DFT results

NbSe2 (space group P63/mmc), As substituting for Nb (site 1 of 2), 1 in 12 | DFT-r2SCAN (remark: doubtful: it includes the strain energy of another functional's geometry) | substitution energy: 3.40 eV
2H-MoTe2, K(Mo) center, 1 out of 8 | DFT-HSE06 (remark: doubtful: it includes the strain energy of another functional's geometry) | substitution energy: 4.19 eV
S8 Sn3 Ta1 (space group P2/m, No. 10), Se(S) center (site 1 of 4), 1 out of 16 | optB88-vdW (remark: doubtful: it includes the strain energy of another functional's geometry) | substitution energy: 0.30 eV
ordered Hf0.6Zr0.4N (space group I4/mmm, No. 139), C(N) center (next to 1 Hf and 5 Zr), 1 out of 25 | DFT-r2SCAN | substitution energy: 1.38 eV
Nb1 Pd1 Si1 (space group Pnma, No. 62), Ni(Pd) center, 1 out of 8 | DFT-HSE06 | substitution energy: 0.23 eV
Al2 As5 B2 In1 (space group Cm, No. 8), Pb(Al) center (site 2 of 2), 1 out of 6 | r²SCAN+SOC | substitution energy: 2.76 eV
ordered Ge0.375Si0.625 (space group P2/m, No. 10), Sb(Si) center (site 3 of 5), 1 out of 20 | SevenNet-0 (machine-learned potential) | substitution energy: 0.44 eV
rock-salt PbSe (space group Fm-3m, No. 225), Ta(Pb) center, 1 out of 16 | MS-PBEl (remark: doubtful: it includes the strain energy of another functional's geometry) | substitution energy: 2.38 eV
ZrMo2VS8 (space group Pmm2), As substituting for S (next to 2 Mo and 1 V), 1 in 16 | rVV10 | substitution energy: 1.78 eV
Ag1 Cu2 P1 S4 (space group Pmn21, No. 31), Mo(P) center, 1 out of 4 | DFT-r2SCAN | substitution energy: -0.35 eV
HgO (space group P3221), Pb substituting for Hg, 1 in 12 | DFT-r2SCAN (remark: doubtful: it includes the strain energy of another functional's geometry) | substitution energy: -1.15 eV
Pt3 S1 Se3 Te2 (space group Cm, No. 8), Br(Te) center (site 2 of 2), 1 out of 12 | HSE06+D3(BJ) | substitution energy: 0.85 eV
pyrite-type SiN2, Ru(Si) center, 1 out of 16 | r²SCAN+rVV10 (remark: doubtful: it includes the strain energy of another functional's geometry) | substitution energy: 5.46 eV
rock-salt InP (space group Fm-3m), Te substituting for In, 1 in 27 | DFT-r2SCAN | substitution energy: 0.81 eV
hexagonal ZnTiO3, Mg(Ti) center, 1 out of 8 | r²SCAN+D3(BJ) | substitution energy: 6.47 eV
Li2TlBiCl6 (space group R-3), Na substituting for Li, 1 in 6 | SOGGA (remark: doubtful: it includes the strain energy of another functional's geometry) | substitution energy: 0.12 eV
Cl12 Sc7 (space group R-3, No. 148), Zr(Sc) center (6-fold site), 1 out of 14 | optPBE-vdW (remark: doubtful: it includes the strain energy of another functional's geometry) | substitution energy: 1.37 eV
palmierite-type Sr3V2O8, Lu(Sr) center (10-fold site), 1 out of 6 | MS0 (remark: doubtful: it includes the strain energy of another functional's geometry) | substitution energy: 1.11 eV
In1 Ti2 (space group Cmcm, No. 63), Mg(In) center, 1 out of 12 | DFT (LDA) (remark: doubtful: it includes the strain energy of another functional's geometry) | substitution energy: 1.20 eV
Pt5S2Se3Te5 (space group P3m1), Sb substituting for Te (site 4 of 5), 1 in 15 | rVV10 | substitution energy: -0.07 eV
Ga1 Ir7 (space group Fm-3m, No. 225), Hg(Ga) center, 1 out of 4 | DFT-PBEsol | substitution energy: 2.50 eV
Ni1 Rh1 Si2 (space group P4mm, No. 99), Sb(Si) center (next to 4 Ni, 2 Rh and 4 Si), 1 out of 16 | AM05 (remark: doubtful: it includes the strain energy of another functional's geometry) | substitution energy: 1.53 eV
Al1 In2 P1 Sb2 (space group I-4m2, No. 119), Ge(Al) center, 1 out of 5 | PET-OMat-S (machine-learned potential) | substitution energy: 0.73 eV
In1 Pd2 Yb2 (space group P4/mbm, No. 127), Cd(In) center, 1 out of 6 | DFT-r2SCAN | substitution energy: 0.40 eV
wolframite-type InVO4, Be(In) center, 1 out of 4 | DFT-PBEsol | substitution energy: 0.18 eV
PdCoO2 delafossite, Zr(Pd) center, 1 out of 7 | r²SCAN+SOC | substitution energy: -3.65 eV
TaMo4Se10 (space group P1), W substituting for Mo (site 3 of 4), 1 in 8 | rVV10 | substitution energy: 0.40 eV
Co1 Sb1 Zn1 (space group F-43m, No. 216), P(Sb) center, 1 out of 8 | PET-MAD-S 1.6 (machine-learned potential) | substitution energy: -0.48 eV
Co2 Ir1 Ti3 (space group P-3m1, No. 164), Mn(Co) center (site 2 of 3), 1 out of 12 | DFT-HSE06 (remark: doubtful: it includes the strain energy of another functional's geometry) | substitution energy: 1.54 eV
Hf2 S4 Se2 Zr1 (space group P3m1, No. 156), As(Se) center (next to 3 Hf), 1 out of 8 | r²SCAN+rVV10+SOC | substitution energy: 2.41 eV
Al2 Cu1 Ir1 (space group Cmme, No. 67), Ge(Al) center (14-fold site), 1 out of 24 | r²SCAN+SOC (remark: doubtful: it includes the strain energy of another functional's geometry) | substitution energy: 2.09 eV
L12 Pd3Sn (space group Pm-3m), As substituting for Sn, 1 in 8 | r²SCAN+rVV10 (remark: doubtful) | substitution energy: 1.38 eV